Formula  Space group  Method  Result
Ti2PtS4Se2  P3m1  r²SCAN+D3(BJ)  softest optical mode frequency at q = 0 (negative if unstable) 25.61 cm⁻¹
LiRhSe2 (lithium rhodium selenide)  R3m  PET-MAD-S 1.6+D3(BJ) (machine-learned potential)  G_Hill 13.68 GPa; VRH-averaged elastic modulus E 38.27 GPa; single-crystal elastic constant C11 122.2 GPa; single-crystal elastic constant C12 45.71 GPa; single-crystal elastic constant C13 34.21 GPa; single-crystal elastic constant C33 101.3 GPa